formula  case  functional  result
silicon cluster SiHF2-SiH3, first transition state of aqueous Si-Si bond oxidation by H2SO5  3 further explicit waters, etchant at 1 mol/L, its parts already together, multistep oxidation; at this point: Si-O forms and H transfer  B3LYP-D4/C-PCM  silicon–silicon separation along the bond to the leaving group 2.361 Å; magnitude of the imaginary vibrational frequency 303 1/cm; incipient Si–O bond length 1.961 Å; angle between the incoming and leaving groups at the reaction center 84 degrees
Si(100)-(2×1), with one H on each dimer atom  etch step Br2(g) → Br (held as an anion, near the surface but with no covalent bond to it) + Br (on a further Si and its neighbour Si), with the surface's Si-Si parted (the first reaction of Br2 near the Si-Si dimer bond of (*Si)2(*SiH)SiBr), 1.18 nm² cell  r2SCAN+rVV10  ΔZPE‡ (relative to the adsorbed state) 0.01 eV; ZPE correction to the transition-state energy relative to the separated reactants 0.00 eV; zero-point energy correction to the adsorption energy prior to reaction 0 eV; ΔZPE of reaction, from isolated reactants to product 0.02 eV